Calculated properties

crystal & system & method & remark & wave number (harmonic) [cm^-1] \\
\hline
α-cristobalite SiO2(101) with 4.9 single silanols per nm² & gain peak (mostly the O-H stretch of weakly hydrogen-bonded OH bonded to Si) in the infrared difference spectrum (after less before, reacting groups only, field normal to the surface, 20 cm-1 line width) of the step O-H* + Hf(MeCp)2Me(OMe) → O-Hf(MeCp)2Me* + MeOH, 1.6 nm² cell & r2SCAN+rVV10 & such values missed their lab check in r2SCAN+rVV10; the product may have lower forms & 3739 \\